Simulation summary

GGA-PBEsol run on BeGeP2 (I-42d), temperature: 300 finished: lattice thermal conductivity in its best direction at 300 K by the Boltzmann equation in PBEsol = 58.09 W/(m K), mean lattice thermal conductivity with one isotope of each element at 300 K by the Boltzmann equation in PBEsol = 67.91 W/(m K), share of the heat-carrying phonons' scattering that is by four-phonon collisions at 300 K by the Boltzmann equation in PBEsol = 6.0 %, free path beyond which half of the heat is carried at 300 K by the Boltzmann equation in PBEsol = 471.5 nm, lattice thermal conductivity along a at 300 K by the Boltzmann equation in PBEsol = 57.15 W/(m K), lattice thermal conductivity along b at 300 K by the Boltzmann equation in PBEsol = 57.15 W/(m K)
r²SCAN run on Mg3Rh4Al (R-3m), (0001) surface finished: surface energy = 2.07 J/m2
HSE06+D3 run on zinc-blende InP finished: magnetic moment = 0.00 μB/atom
r2SCAN+rVV10 run on Cs5SnP3 (P21/c), temperature: 300 finished: lattice thermal conductivity along c at 300 K by the Boltzmann equation in r2SCAN = 0.24 W/(m K)
r2SCAN+rVV10 run on Ag2HgSiTeS3 (Cm), (111) surface finished: surface energy = 0.41 J/m2
HSE run on Na7BiMg2HgTeO12 (P2), temperature: 300 finished: lattice thermal conductivity in its best direction at 300 K by the Boltzmann equation in HSE06 = 2.43 W/(m K), mean lattice thermal conductivity with one isotope of each element at 300 K by the Boltzmann equation in HSE06 = 2.09 W/(m K), share of the heat-carrying phonons' scattering that is by four-phonon collisions at 300 K by the Boltzmann equation in HSE06 = 8.7 %, free path beyond which half of the heat is carried at 300 K by the Boltzmann equation in HSE06 = 21.5 nm, lattice thermal conductivity along a at 300 K by the Boltzmann equation in HSE06 = 2.42 W/(m K), lattice thermal conductivity along b at 300 K by the Boltzmann equation in HSE06 = 2.08 W/(m K)
r²SCAN run on Ti4SiN2 (Cmcm) finished: volume = 12.1 Å³/atom
r2SCAN, from the optical spectrum run on half-Heusler MgAuSn finished: plasma energy of the free electrons = 6.85 eV
r²SCAN run on NaSbSe2 (C2/c), (110) surface finished: ionization potential = 4.34 eV
r²SCAN run on Co3Ni3CuSi14 (R3), spin-orbit: if heavy finished: resistivity at 300 K of a square wire 8 nm wide in r2SCAN, with any correction for spin-orbit coupling = 27.3 μΩ cm
r²SCAN run on DyThNi3P3O (P4/nmm) finished: volume = 14.4 Å³/atom
r2SCAN+rVV10 run on Cs3TaTe2S2 (Pnma) finished: bulk modulus = 15 GPa